Computed values

Within r2SCAN, olivine-type Mn2SiS4 (Pnma) is found to have a mean free path above which phonons carry half of the heat at 300 K (Boltzmann transport, r²SCAN) of 34.9 nm, a relative weight of four-phonon processes in the scattering of heat-conducting phonons at 300 K (r2SCAN Boltzmann transport) of 7.1 % and a r2SCAN lattice thermal conductivity for 50 nm grains normalized to the bulk value at 300 K of 57.9 %. Within r2SCAN, O5Si2Sr (Cmce) is found to have a mean free path above which phonons carry half of the heat at 300 K (Boltzmann transport, r²SCAN) of 25.4 nm, an average lattice thermal conductivity κ_L at 300 K without isotope scattering (Boltzmann transport equation, r2SCAN) of 6.10 W/(m K) and a relative weight of four-phonon processes in the scattering of heat-conducting phonons at 300 K (r2SCAN Boltzmann transport) of 5.9 %. InAsTe3 (P21/m) was studied in r2SCAN+rVV10, where its mean free path above which phonons carry half of the heat at 300 K (Boltzmann transport, r²SCAN) equals 20.9 nm, its relative weight of four-phonon processes in the scattering of heat-conducting phonons at 300 K (r2SCAN Boltzmann transport) equals 6.5 % and its increase in lattice thermal conductivity on isotopic purification at 300 K (dispersion-corrected r2SCAN) equals 0.2 %. GeSc2Te (R-3m) was studied in r2SCAN, where its mean free path above which phonons carry half of the heat at 300 K (Boltzmann transport, r²SCAN) equals 35.2 nm and its relative weight of four-phonon processes in the scattering of heat-conducting phonons at 300 K (r2SCAN Boltzmann transport) equals 5.7 %. sodium calcium ruthenium oxide (NaCa3RuO6) (R-3c) was studied in r2SCAN, where its mean free path above which phonons carry half of the heat at 300 K (Boltzmann transport, r²SCAN) equals 23.4 nm and its relative weight of four-phonon processes in the scattering of heat-conducting phonons at 300 K (r2SCAN Boltzmann transport) equals 7.0 %. tantalum vanadium oxide (TaVO4) (I41md) was studied in r2SCAN, where its mean free path above which phonons carry half of the heat at 300 K (Boltzmann transport, r²SCAN) equals 58.3 nm and its relative weight of four-phonon processes in the scattering of heat-conducting phonons at 300 K (r2SCAN Boltzmann transport) equals 6.4 %. GaHgSbTe (R3m) was studied in r2SCAN, where its mean free path above which phonons carry half of the heat at 300 K (Boltzmann transport, r²SCAN) equals 15.5 nm and its relative weight of four-phonon processes in the scattering of heat-conducting phonons at 300 K (r2SCAN Boltzmann transport) equals 28.6 %. Within r2SCAN, scandium gold nitride (Sc3AuN) (Imma) is found to have a mean free path above which phonons carry half of the heat at 300 K (Boltzmann transport, r²SCAN) of 9.5 nm and a relative weight of four-phonon processes in the scattering of heat-conducting phonons at 300 K (r2SCAN Boltzmann transport) of 12.0 %.